At the DFT (r2SCAN) level, CaCo2RhSi2 (Imma) shows a n(Co 3d) per atom summed over filled states of 8.1, an occupied Co 3d band centre relative to EF of -1.51 eV, a n(Rh 4d) per atom summed over filled states of 8.6, an occupied Rh 4d band centre relative to EF of -2.67 eV, a n(Si 3p) per atom summed over filled states of 3.0 and an occupied Si 3p band centre relative to EF of -3.90 eV.
At the r2SCAN+rVV10 level, C13H17NO3 (P-1) shows a n(C 2p) per atom summed over filled states of 2.7, a centre of gravity of the occupied C 2p states with respect to the top of the valence band of -4.79 eV, a n(H 1s) per atom summed over filled states of 0.6, a centre of gravity of the occupied H 1s states with respect to the top of the valence band of -5.18 eV, a n(O 2p) per atom summed over filled states of 4.6 and a centre of gravity of the occupied O 2p states with respect to the top of the valence band of -4.17 eV.
At the r2SCAN+rVV10 level, C17H12ClNO (P-1) shows a n(C 2p) per atom summed over filled states of 2.8, a centre of gravity of the occupied C 2p states with respect to the top of the valence band of -5.01 eV, a n(H 1s) per atom summed over filled states of 0.7, a centre of gravity of the occupied H 1s states with respect to the top of the valence band of -6.13 eV, a n(O 2p) per atom summed over filled states of 4.7 and a centre of gravity of the occupied O 2p states with respect to the top of the valence band of -2.97 eV.
According to DFT (r2SCAN), monoclinic NbPt7 (No. 12) has a n(Nb 4d) per atom summed over filled states of 4.0, an occupied Nb 4d band centre relative to EF of -3.66 eV, a n(Pt 5d) per atom summed over filled states of 8.9 and an occupied Pt 5d band centre relative to EF of -3.53 eV.
At the DFT (r2SCAN) level, La2CoAu (Amm2) shows a n(Au 5d) per atom summed over filled states of 9.5 and an occupied Au 5d band centre relative to EF of -5.14 eV.
According to r2SCAN+rVV10, rhombohedral sodium hexachlorohafnate (No. 148) has a n(Hf 5d) per atom summed over filled states of 2.4, a n(Cl 3p) per atom summed over filled states of 5.5 and a centre of gravity of the occupied Cl 3p states with respect to the top of the valence band of -1.33 eV.
According to DFT (r2SCAN), orthorhombic Ca3RhGa2 (No. 62) has a n(Rh 4d) per atom summed over filled states of 8.7, an occupied Rh 4d band centre relative to EF of -2.39 eV, a n(Ga 4s) per atom summed over filled states of 1.6, an occupied Ga 4s band centre relative to EF of -6.19 eV, a n(Ga 4p) per atom summed over filled states of 2.8 and an occupied Ga 4p band centre relative to EF of -1.73 eV.
According to r2SCAN+rVV10, Na3ScBr6 (P-31c) has a n(Sc 3d) per atom summed over filled states of 1.5, a n(Br 4p) per atom summed over filled states of 5.6 and a centre of gravity of the occupied Br 4p states with respect to the top of the valence band of -1.10 eV.
At the r2SCAN+rVV10 level, rhombohedral Ba8RhAs3Cl4 (No. 166) shows a n(Ba 5p) per atom summed over filled states of 6.0, a centre of gravity of the occupied Ba 5p states with respect to the top of the valence band of -12.87 eV, a n(Rh 4d) per atom summed over filled states of 9.2, a centre of gravity of the occupied Rh 4d states with respect to the top of the valence band of -0.49 eV, a n(As 4s) per atom summed over filled states of 1.8 and a centre of gravity of the occupied As 4s states with respect to the top of the valence band of -8.32 eV.
According to DFT (r2SCAN), monoclinic Y4Cu2Ga5 (No. 10) has a n(Ga 4p) per atom summed over filled states of 2.2 and an occupied Ga 4p band centre relative to EF of -2.39 eV.
At the DFT (r2SCAN) level, monoclinic Zr2Pd3Pt4 (No. 12) shows a n(Zr 4d) per atom summed over filled states of 2.8, an occupied Zr 4d band centre relative to EF of -3.30 eV, a n(Pd 4d) per atom summed over filled states of 9.3, an occupied Pd 4d band centre relative to EF of -3.08 eV, a n(Pt 5d) per atom summed over filled states of 9.0 and an occupied Pt 5d band centre relative to EF of -3.39 eV.
According to DFT (r2SCAN), SrYbSi4N7 (P63mc) has a n(Yb 5d) per atom summed over filled states of 1.4, a centre of gravity of the occupied Yb 5d states with respect to the top of the valence band of -3.30 eV, a n(Yb 4f) per atom summed over filled states of 13.1, a centre of gravity of the occupied Yb 4f states with respect to the top of the valence band of -1.64 eV, a n(Si 3p) per atom summed over filled states of 1.1 and a centre of gravity of the occupied Si 3p states with respect to the top of the valence band of -5.09 eV.
According to r2SCAN+U+rVV10, triclinic TlCoCl4 (No. 2) has a n(Tl 6s) per atom summed over filled states of 1.9, a centre of gravity of the occupied Tl 6s states with respect to the top of the valence band of -2.72 eV, a n(Tl 6p) per atom summed over filled states of 0.8, a n(Co 3d) per atom summed over filled states of 7.0, a centre of gravity of the occupied Co 3d states with respect to the top of the valence band of -4.54 eV and a n(Cl 3p) per atom summed over filled states of 5.4.
At the DFT (r2SCAN) level, monoclinic RhPtGe2 (No. 11) shows a n(Ge 4p) per atom summed over filled states of 2.6 and an occupied Ge 4p band centre relative to EF of -4.22 eV.
At the r2SCAN+rVV10 level, trigonal Ba3U2SnS9 (No. 164) shows a n(Ba 5p) per atom summed over filled states of 6.0, a centre of gravity of the occupied Ba 5p states with respect to the top of the valence band of -14.19 eV, a n(U 6d) per atom summed over filled states of 2.8, a n(U 5f) per atom summed over filled states of 2.9, a centre of gravity of the occupied U 5f states with respect to the top of the valence band of -1.49 eV and a n(Sn 5s) per atom summed over filled states of 1.4.
According to DFT (r2SCAN), cubic TiMoCrMn (No. 216) has a n(Ti 3d) per atom summed over filled states of 2.9, an occupied Ti 3d band centre relative to EF of -1.85 eV, a n(Mo 4d) per atom summed over filled states of 5.3, an occupied Mo 4d band centre relative to EF of -2.70 eV, a n(Cr 3d) per atom summed over filled states of 5.2 and an occupied Cr 3d band centre relative to EF of -1.69 eV.
According to r2SCAN+rVV10, tetragonal CsReO2F4 (No. 113) has a n(F 2p) per atom summed over filled states of 5.6 and a centre of gravity of the occupied F 2p states with respect to the top of the valence band of -2.24 eV.
At the DFT (r2SCAN) level, cubic MnCoRuZn (No. 216) shows a n(Mn 3d) per atom summed over filled states of 5.6, an occupied Mn 3d band centre relative to EF of -2.50 eV, a n(Co 3d) per atom summed over filled states of 7.8, an occupied Co 3d band centre relative to EF of -2.05 eV, a n(Ru 4d) per atom summed over filled states of 7.7 and an occupied Ru 4d band centre relative to EF of -2.37 eV.
At the DFT (r2SCAN) level, hexagonal Zr5SiBi3 (No. 193) shows a n(Bi 6p) per atom summed over filled states of 3.5 and an occupied Bi 6p band centre relative to EF of -3.90 eV.
At the r2SCAN+rVV10 level, monoclinic C2H3K2O5P (No. 14) shows a n(K 3p) per atom summed over filled states of 6.0, a centre of gravity of the occupied K 3p states with respect to the top of the valence band of -11.14 eV, a n(H 1s) per atom summed over filled states of 0.5, a centre of gravity of the occupied H 1s states with respect to the top of the valence band of -5.19 eV, a n(C 2p) per atom summed over filled states of 2.5 and a centre of gravity of the occupied C 2p states with respect to the top of the valence band of -4.47 eV.
According to DFT (r2SCAN), La3PdPt2 (R-3c) has a n(La 5d) per atom summed over filled states of 2.1, an occupied La 5d band centre relative to EF of -2.57 eV, a n(La 4f) per atom summed over filled states of 0.2, an occupied La 4f band centre relative to EF of -2.74 eV, a n(Pd 4d) per atom summed over filled states of 9.2 and an occupied Pd 4d band centre relative to EF of -3.63 eV.
According to DFT (r2SCAN), tetragonal Pr7Co6Al7 (No. 127) has a n(Pr 5d) per atom summed over filled states of 2.4, an occupied Pr 5d band centre relative to EF of -2.04 eV, a n(Co 3d) per atom summed over filled states of 7.9, an occupied Co 3d band centre relative to EF of -1.69 eV, a n(Al 3p) per atom summed over filled states of 2.2 and an occupied Al 3p band centre relative to EF of -2.24 eV.
According to r2SCAN+rVV10, orthorhombic YSn2Te4 (No. 63) has a n(Y 4d) per atom summed over filled states of 1.9, a n(Sn 5s) per atom summed over filled states of 1.8, an occupied Sn 5s band centre relative to EF of -6.33 eV, a n(Sn 5p) per atom summed over filled states of 2.0, a n(Te 5s) per atom summed over filled states of 1.8 and an occupied Te 5s band centre relative to EF of -11.17 eV.
At the r2SCAN+rVV10 level, orthorhombic Eu3In2P4 (No. 58) shows a n(P 3p) per atom summed over filled states of 3.8 and an occupied P 3p band centre relative to EF of -3.18 eV.
At the r2SCAN+U level, trigonal TbCrTeO6 (No. 163) shows a n(Te 5p) per atom summed over filled states of 1.2, a centre of gravity of the occupied Te 5p states with respect to the top of the valence band of -6.14 eV, a n(O 2p) per atom summed over filled states of 5.0 and a centre of gravity of the occupied O 2p states with respect to the top of the valence band of -3.23 eV.
At the DFT (r2SCAN) level, orthorhombic LuRuGe (No. 62) shows a n(Ge 4s) per atom summed over filled states of 1.3, an occupied Ge 4s band centre relative to EF of -9.23 eV, a n(Ge 4p) per atom summed over filled states of 2.8 and an occupied Ge 4p band centre relative to EF of -3.32 eV.
At the DFT (r2SCAN) level, rhombohedral K7SrY2B15O30 (No. 155) shows a n(K 3p) per atom summed over filled states of 6.0, a centre of gravity of the occupied K 3p states with respect to the top of the valence band of -11.30 eV, a n(Y 4d) per atom summed over filled states of 1.1, a centre of gravity of the occupied Y 4d states with respect to the top of the valence band of -2.52 eV, a n(B 2p) per atom summed over filled states of 1.1 and a centre of gravity of the occupied B 2p states with respect to the top of the valence band of -4.48 eV.
According to DFT (r2SCAN), orthorhombic ordered SrMg0.5Zn1.5 (No. 44) has a n(Zn 3d) per atom summed over filled states of 10 and an occupied Zn 3d band centre relative to EF of -7.35 eV.
At the DFT (r2SCAN) level, hexagonal MnAu5 (No. 189) shows a n(Mn 3d) per atom summed over filled states of 5.4, an occupied Mn 3d band centre relative to EF of -3.64 eV, a n(Au 5d) per atom summed over filled states of 9.8 and an occupied Au 5d band centre relative to EF of -4.52 eV.
According to DFT (r2SCAN), tetragonal CeIrSi3 (No. 107) has a n(Si 3p) per atom summed over filled states of 2.6 and an occupied Si 3p band centre relative to EF of -4.14 eV.
At the DFT (r2SCAN) level, tetragonal ordered VW0.5Mo2.5 (No. 139) shows a n(V 3d) per atom summed over filled states of 3.8, an occupied V 3d band centre relative to EF of -1.80 eV, a n(W 5d) per atom summed over filled states of 4.9, an occupied W 5d band centre relative to EF of -2.88 eV, a n(Mo 4d) per atom summed over filled states of 5.2 and an occupied Mo 4d band centre relative to EF of -2.62 eV.
According to DFT (r2SCAN), tetragonal Pd14AlSn (No. 123) has a n(Sn 5p) per atom summed over filled states of 2.4 and an occupied Sn 5p band centre relative to EF of -4.39 eV.